Within RPBE ΔSCF on r2SCAN+rVV10 geometries, a surface Ru atom (bonded to H, 6 Al and 4 Ru; level with the adsorbate-free surface's top heavy atom; one of 2 alike) beside reacted B2H6 (split into B2H4 (on Ru) and 2 × H (on Ru)) on bare RuAl(110) (coverage 1.00 per nm²) (remark: its lab check passed, but had no case like this; other products may be lower) is found to have a Ru 3d5/2 core-level shift with respect to the substrate line of -0.08 eV.